First-principles data

Calculations on an Al atom (bonded to 3 Cl, and to O of the surface) of intact adsorbed AlCl3 on β-Si3N4(0001) with 6.0 OH and 6.0 NH per nm² (coverage 0.67 per nm²) with PBEsol ΔSCF on r2SCAN+rVV10 geometries (remark: not checked against measurements; the surface is metastable, as it has a lower form; a bond of the surface opens) yield an Al 2p3/2 BE shift from Al with 3 bonded Cl neighbors in AlCl3 vapor of -2.28 eV. With r2SCAN ΔSCF on r2SCAN+rVV10 geometries, we obtain for an Al atom (in CH3Al; bonded to C, and to 3 Rh of the surface) of the adsorbed product of the step AlMe2* → AlMe* + Me* (earlier: AlMe3 monomer dissociates at its bond to Me) on bare Rh(111) surface (adsorption density 1.01 nm⁻²) (remark: not checked against measurements; the product may have lower forms) a core-level Al 2p3/2 binding-energy shift (relative to Al bonded to 3 C in gaseous AlMe3, after adding the adsorbate-free surface's work function) of -2.06 eV, an initial-state part of the Al 2p3/2 shift (relative to Al bonded to 3 C in gaseous AlMe3, after adding the adsorbate-free surface's work function) of 1.41 eV and a final-state (screening) part of the Al 2p3/2 shift (relative to Al bonded to 3 C in gaseous AlMe3, after adding the adsorbate-free surface's work function) of -3.47 eV. With r2SCAN ΔSCF on r2SCAN+rVV10 geometries, we obtain for a surface Al atom (bonded to 5 O, and to F of the adsorbate; level with the adsorbate-free surface's top heavy atom) beside reacted HF (split into F (on Al) and H (on O)) on bare α-Al2O3(1-102) (coverage 0.82 per nm²) (remark: its lab check passed, but had no case like this; other products may be lower) a binding energy offset of the aluminum 2p3/2 photoemission peak from the substrate's own peak of 0.03 eV, an Al 2p3/2 CLS in the initial-state approximation, relative to the substrate peak of -0.38 eV and a screening component of the substrate-referenced aluminum 2p3/2 binding-energy shift of 0.41 eV. Calculations on a surface Al atom (bonded to 3 N, and to N of the adsorbate; 0.1 Å above the adsorbate-free surface's top heavy atom; Al-N 1.81 to 1.93 Å, Al-adsorbate N 1.93 Å) beside reacted Sn(NMe2)4 (split into C4H12N2Sn (on Al and N), C2H6N (on Al and N) and C2H6N (on Al)) on bare AlN(10-10) (coverage 0.59 per nm²) with r2SCAN ΔSCF on r2SCAN+rVV10 geometries (remark: its lab check passed, but had no case like this; other products may be lower) yield a binding energy offset of the aluminum 2p3/2 photoemission peak from the substrate's own peak of -0.27 eV, an Al 2p3/2 CLS in the initial-state approximation, relative to the substrate peak of -0.35 eV and a screening component of the substrate-referenced aluminum 2p3/2 binding-energy shift of 0.08 eV. Calculations on an Al atom (in AlClHO; bonded to O and Cl, and to 2 O of the surface) of the adsorbed product of the step O-AlMeCl* + H2O → O-AlCl(OH)* + CH4 (earlier: AlMe2Cl monomer binds at O-H and loses Me as CH4) on hydroxylated m-HfO2(-111) slab with 2.3 singly coordinated and 2.3 bridge-bonded OH groups per nm² of surface (adsorption density 0.76 nm⁻²) with PBEsol ΔSCF on r2SCAN+rVV10 geometries (remark: not checked against measurements; the product may have lower forms) yield a ΔBE(Al 2p3/2) vs. Al bonded to 2 C and Cl in AlMe2Cl(g) of -0.99 eV.